Computed values

crystalline Nb3TiN4/a-HfO2 was studied in r2SCAN (remark: a learned potential made the glass), where its work function Φ of the detached electrode equals 2.808 eV and its work of separation with slabs frozen at the interface geometry equals 2.237 J m⁻².

crystalline NiRh/a-ZrO2, with 4.5 interfacial O atoms per nm² was studied in r2SCAN (remark: a learned potential made the glass), where its work function Φ of the detached electrode equals 5.841 eV and its work of separation with slabs frozen at the interface geometry equals 1.568 J m⁻².

crystalline MoTiN2/a-HfO2, with 4.5 interfacial O atoms per nm² was studied in r2SCAN (remark: a learned potential made the glass), where its work function Φ of the detached electrode equals 6.145 eV.

NbTl/a-HfSiO4 was studied in r2SCAN (remark: a learned potential made the glass), where its work function Φ of the detached electrode equals 3.831 eV and its work of separation with slabs frozen at the interface geometry equals 0.254 J m⁻².

largely disordered Au3Zr/a-ZrO2, with 2 interfacial O atoms per nm² was studied in r2SCAN (remark: a learned potential made the glass), where its work function Φ of the detached electrode equals 4.422 eV and its work of separation with slabs frozen at the interface geometry equals 3.361 J m⁻².

crystalline Pt3Al/a-HfO2, with 7 interfacial O atoms per nm² was studied in r2SCAN (remark: a learned potential made the glass), where its work function Φ of the detached electrode equals 5.635 eV and its work of separation with slabs frozen at the interface geometry equals 3.263 J m⁻².

Within r2SCAN, largely disordered Ba3Ni/a-HfO2, with 2 interfacial O atoms per nm² (remark: a learned potential made the glass) is found to have a work function Φ of the detached electrode of 2.502 eV and a work of separation with slabs frozen at the interface geometry of 2.659 J m⁻².

largely disordered Ba3Pt/a-Al2O3, with 2 interfacial O atoms per nm² was studied in r2SCAN (remark: a learned potential made the glass), where its work function Φ of the detached electrode equals 2.462 eV and its work of separation with slabs frozen at the interface geometry equals 2.520 J m⁻².

Within r2SCAN, largely disordered LuMo on amorphous Al2O3 with 2 O/nm² between them (remark: a learned potential made the glass) is found to have a work function Φ of the detached electrode of 3.150 eV and a work of separation with slabs frozen at the interface geometry of 4.104 J m⁻².

Within r2SCAN, Ni3Si on amorphous HfO2 (remark: a learned potential made the glass) is found to have a work function Φ of the detached electrode of 4.431 eV and a work of separation with slabs frozen at the interface geometry of 1.708 J m⁻².

Within r2SCAN, largely disordered Mg3V/a-Al2O3, with 7 interfacial O atoms per nm² (remark: a learned potential made the glass) is found to have a work function Φ of the detached electrode of 3.428 eV.

Nb3Ni/a-HfSiO4 was studied in r2SCAN (remark: a learned potential made the glass), where its work function Φ of the detached electrode equals 3.812 eV and its work of separation with slabs frozen at the interface geometry equals 1.914 J m⁻².

crystalline Ni3Ta on amorphous Al2O3 with 7 O/nm² between them was studied in r2SCAN (remark: a learned potential made the glass), where its work function Φ of the detached electrode equals 5.140 eV and its work of separation with slabs frozen at the interface geometry equals 2.822 J m⁻².

crystalline AuNi on amorphous HfO2 with 7 O/nm² between them was studied in r2SCAN (remark: a learned potential made the glass), where its work function Φ of the detached electrode equals 6.118 eV and its work of separation with slabs frozen at the interface geometry equals 2.440 J m⁻².

crystalline TaW/a-Al2O3, with 4.5 interfacial O atoms per nm² was studied in r2SCAN (remark: a learned potential made the glass), where its work function Φ of the detached electrode equals 4.949 eV and its work of separation with slabs frozen at the interface geometry equals 1.850 J m⁻².

crystalline Ti3MoC4/a-HfSiO4, with 7 interfacial O atoms per nm² was studied in r2SCAN (remark: a learned potential made the glass), where its work function Φ of the detached electrode equals 5.190 eV.

crystalline W3TaC4 on amorphous ZrO2 with 2 O/nm² between them was studied in r2SCAN (remark: a learned potential made the glass), where its work function Φ of the detached electrode equals 5.593 eV and its work of separation with slabs frozen at the interface geometry equals 3.655 J m⁻².

Within r2SCAN, crystalline Ag3Pt/a-HfSiO4, with 2 interfacial O atoms per nm² (remark: a learned potential made the glass) is found to have a work function Φ of the detached electrode of 5.474 eV and a work of separation with slabs frozen at the interface geometry of 1.027 J m⁻².

crystalline MoNbN2/a-ZrO2 was studied in r2SCAN (remark: a learned potential made the glass), where its work function Φ of the detached electrode equals 3.170 eV and its work of separation with slabs frozen at the interface geometry equals 2.185 J m⁻².

AlHf/a-HfO2 was studied in r2SCAN (remark: a learned potential made the glass), where its work function Φ of the detached electrode equals 3.764 eV and its work of separation with slabs frozen at the interface geometry equals 2.797 J m⁻².

crystalline Nb3TaN4/a-ZrO2, with 4.5 interfacial O atoms per nm² was studied in r2SCAN (remark: a learned potential made the glass), where its work function Φ of the detached electrode equals 6.254 eV.

Rh3Mn/a-Al2O3 was studied in r2SCAN (remark: a learned potential made the glass), where its work function Φ of the detached electrode equals 4.617 eV and its work of separation with slabs frozen at the interface geometry equals 1.537 J m⁻².

crystalline AlMo/a-HfSiO4, with 4.5 interfacial O atoms per nm² was studied in r2SCAN (remark: a learned potential made the glass), where its work function Φ of the detached electrode equals 4.771 eV and its work of separation with slabs frozen at the interface geometry equals 2.392 J m⁻².

Within r2SCAN, Y3Ga/a-Al2O3 (remark: a learned potential made the glass) is found to have a work function Φ of the detached electrode of 2.981 eV.

Ca3Fe/a-HfO2 was studied in r2SCAN (remark: a learned potential made the glass), where its work function Φ of the detached electrode equals 2.806 eV.

CuZr/a-HfO2 was studied in r2SCAN (remark: a learned potential made the glass), where its work function Φ of the detached electrode equals 3.363 eV and its work of separation with slabs frozen at the interface geometry equals 3.662 J m⁻².

largely disordered SrTa/a-HfO2, with 2 interfacial O atoms per nm² was studied in r2SCAN (remark: a learned potential made the glass), where its work function Φ of the detached electrode equals 2.779 eV and its work of separation with slabs frozen at the interface geometry equals 3.028 J m⁻².

Within r2SCAN, crystalline Zr/a-Al2O3, with 4.5 interfacial O atoms per nm² (remark: a learned potential made the glass) is found to have a work function Φ of the detached electrode of 3.675 eV and a work of separation with slabs frozen at the interface geometry of 2.820 J m⁻².

Within r2SCAN, crystalline PdV/a-Al2O3, with 4.5 interfacial O atoms per nm² (remark: a learned potential made the glass) is found to have a work function Φ of the detached electrode of 5.310 eV and a work of separation with slabs frozen at the interface geometry of 2.361 J m⁻².

Rh3Nb/a-HfO2 was studied in r2SCAN (remark: a learned potential made the glass), where its work function Φ of the detached electrode equals 4.418 eV and its work of separation with slabs frozen at the interface geometry equals 2.064 J m⁻².

Within r2SCAN, Sr3Mo/a-ZrO2 (remark: a learned potential made the glass) is found to have a work function Φ of the detached electrode of 2.763 eV.

Within r2SCAN, HfRu/a-ZrO2 (remark: a learned potential made the glass) is found to have a work function Φ of the detached electrode of 3.700 eV and a work of separation with slabs frozen at the interface geometry of 3.704 J m⁻².